First-principles data

formula  symmetry  system  theory  remark  result
diamond (C)  -  (001) biaxial strain, ε = -2%  GFN1-xTB (tight binding)  -  energy relative to the unstrained structure 17.36 meV atom⁻¹; mean biaxial stress (tension positive) -25.70 GPa
ScAuGe  P63mc  -0.5% biaxial strain in the (0001) plane  PET-OMAD-S (machine-learned potential)  -  energy relative to the unstrained structure 0.808 meV atom⁻¹; mean biaxial stress (tension positive) -1.437 GPa
BaCO3  R3m  +1.5% uniaxial strain along [0001]  MACE-MPA-0 (machine-learned potential)  -  energy relative to the unstrained structure 0.408 meV atom⁻¹; uniaxial normal stress (compression negative) 0.548 GPa
B2 CuPd  Pm-3m, No. 221  (110) biaxial strain, ε = +1.5%  MEAM (force field)  -  energy relative to the unstrained structure 4.124 meV atom⁻¹; mean biaxial stress (tension positive) 3.317 GPa
rock-salt NaF  Fm-3m, No. 225  ε_[111] = +2%, uniaxial  PBE  -  energy relative to the unstrained structure 1.105 meV atom⁻¹; uniaxial normal stress (compression negative) 1.379 GPa
Pt  Fm-3m, No. 225  (001) biaxial strain, ε = +1.5%  EAM (force field)  -  energy relative to the unstrained structure 1.502 meV atom⁻¹; mean biaxial stress (tension positive) 0.984 GPa
zinc-blende ZnSe  -  +2% (111) biaxial strain, out-of-plane dimension fixed  PBEsol  -  energy relative to the unstrained structure 6.986 meV atom⁻¹; mean biaxial stress (tension positive) 2.797 GPa
body-centered cubic Nb  -  +1.5% (001) biaxial strain, out-of-plane dimension fixed  PBEsol  doubtful  energy relative to the unstrained structure 9.730 meV atom⁻¹
Al2InN3  P3m1, No. 156  (0001) biaxial strain, ε = -1.5%  PET-MAD-S 1.6 (machine-learned potential)  -  energy relative to the unstrained structure 6.816 meV atom⁻¹; mean biaxial stress (tension positive) -6.157 GPa
fluorite-type SrCl2  Fm-3m, No. 225  ε_[111] = -4.5%, uniaxial  PET-OMat-S (machine-learned potential)  -  energy relative to the unstrained structure 4.946 meV atom⁻¹; uniaxial normal stress (compression negative) -1.185 GPa
AgTi2  I4/mmm, No. 139  (001) biaxial strain, ε = -1.5%  PET-OMAD-S (machine-learned potential)  -  energy relative to the unstrained structure 1.684 meV atom⁻¹; mean biaxial stress (tension positive) -1.271 GPa
MgO  Fm-3m  +1% biaxial strain in the (110) plane  PBE+D3  doubtful  energy relative to the unstrained structure 2.158 meV atom⁻¹; mean biaxial stress (tension positive) 3.642 GPa
AlBP2  R3m  -2% uniaxial strain along [11-20]  PBEsol  -  energy relative to the unstrained structure 3.789 meV atom⁻¹; uniaxial normal stress (compression negative) -3.762 GPa
B2 MgAg  Pm-3m  +0.8% biaxial strain in the (110) plane  r2SCAN  doubtful  energy relative to the unstrained structure 0.957 meV atom⁻¹
antifluorite Na2Se  Fm-3m  +3% biaxial strain in the (001) plane  PBE+D3(BJ)  -  energy relative to the unstrained structure 7.358 meV atom⁻¹; mean biaxial stress (tension positive) 1.488 GPa
sphalerite (ZnS)  -  +2% (001) biaxial strain, out-of-plane dimension fixed  Stillinger-Weber (force field)  -  energy relative to the unstrained structure 7.483 meV atom⁻¹; mean biaxial stress (tension positive) 2.906 GPa
zinc-blende SiGe  F-43m  -1.5% biaxial strain in the (001) plane, other dimensions held  CHGNet 0.3.0 (machine-learned potential)  -  energy relative to the unstrained structure 3.156 meV atom⁻¹; mean biaxial stress (tension positive) -1.777 GPa
ordered Ga0.5Al0.5N  P4/mmm, No. 123  +2.4% (001) biaxial strain, out-of-plane dimension fixed  PBE+D3  -  energy relative to the unstrained structure 16.30 meV atom⁻¹; mean biaxial stress (tension positive) 11.49 GPa
ZnAl2O4 spinel  Fd-3m  +0.8% uniaxial strain along [001]  PBEsol  -  energy relative to the unstrained structure 0.281 meV atom⁻¹; uniaxial normal stress (compression negative) 1.423 GPa
In  I4/mmm  +1.5% biaxial strain in the (110) plane, other dimensions held  PBEsol  doubtful  energy relative to the unstrained structure 3.624 meV atom⁻¹
InGaN2  P-4m2  +2.4% uniaxial strain along [001], other dimensions held  GFN1-xTB (tight binding)  -  energy relative to the unstrained structure 3.093 meV atom⁻¹; uniaxial normal stress (compression negative) 2.756 GPa
rock-salt BaSe  Fm-3m, No. 225  +1.5% (001) biaxial strain, out-of-plane dimension fixed  PBEsol  -  energy relative to the unstrained structure 4.479 meV atom⁻¹; mean biaxial stress (tension positive) 1.446 GPa
body-centered cubic K  -  [110] axis strained by +2%, remaining dimensions unchanged  MACE-MPA-0 (machine-learned potential)  -  energy relative to the unstrained structure 0.581 meV atom⁻¹; uniaxial normal stress (compression negative) 0.123 GPa
rock-salt ScSb  -  (110) biaxial strain, ε = -0.5%  MACE-MPA-0 (machine-learned potential)  -  energy relative to the unstrained structure 0.514 meV atom⁻¹; mean biaxial stress (tension positive) -0.652 GPa
γ-AlTi  P4/mmm, No. 123  (001) biaxial strain, ε = +3%  optB88-vdW  doubtful  energy relative to the unstrained structure 13.25 meV atom⁻¹
monteponite (CdO)  -  ε_[111] = +2.4%, uniaxial  PET-MAD-S 1.6 (machine-learned potential)  -  energy relative to the unstrained structure 3.455 meV atom⁻¹; uniaxial normal stress (compression negative) 3.643 GPa
ordered Si0.5Sn0.5  P-6m2, No. 187  (0001) biaxial strain, ε = +2.25%  PET-OMat-S (machine-learned potential)  -  energy relative to the unstrained structure 10.95 meV atom⁻¹; mean biaxial stress (tension positive) 2.693 GPa
ordered ZnS0.5Te0.5  R3m, No. 160  (0001) biaxial strain, ε = +0.75%  MACE-MPA-0+D3(BJ) (machine-learned potential)  -  energy relative to the unstrained structure 0.910 meV atom⁻¹; mean biaxial stress (tension positive) 0.811 GPa
ordered Ge0.25Si0.75  Fmm2, No. 42  ε_[100] = +1%, uniaxial  GFN1-xTB (tight binding)  -  energy relative to the unstrained structure 0.839 meV atom⁻¹; uniaxial normal stress (compression negative) 1.125 GPa
ordered Sn0.25Si0.75  P3m1, No. 156  (0001) biaxial strain, ε = -1.6%  GFN1-xTB (tight binding)  -  energy relative to the unstrained structure 5.749 meV atom⁻¹; mean biaxial stress (tension positive) -2.337 GPa
Cu3Au-type Cu3Pd  -  (001) biaxial strain, ε = +1.6%  CHGNet 0.3.0 (machine-learned potential)  -  energy relative to the unstrained structure 1.405 meV atom⁻¹; mean biaxial stress (tension positive) 1.054 GPa
c-BAs  -  (110) biaxial strain, ε = +1.2%  GFN1-xTB (tight binding)  -  energy relative to the unstrained structure 4.390 meV atom⁻¹; mean biaxial stress (tension positive) 4.390 GPa